Simulation summary

transition-state theory on RPBE//r2SCAN+rVV10 predicts that the reaction O-SiH2(NEt2)* + H2O → O-SiH(NEt2)(OH)* + H2 (co-reactant's ligand exchange; following O-H* + SiH2(NEt2)2 → O-SiH2(NEt2)* + HNEt2; the grafted Si is bonded to one O of the surface) on α-cristobalite SiO2(101) surface with 4.9 single silanol groups/nm² (lateral cell size 1.63 nm²) (remark: r2SCAN+rVV10 missed its lab check on barriers; a higher saddle may lie on the way) has a common logarithm of the rate coefficient in s⁻¹ for reaction from the adsorbed state at T = 300 °C of -1.9 and a common logarithm of the rate coefficient in s⁻¹ for reaction from the adsorbed state at T = 400 °C of 0.1.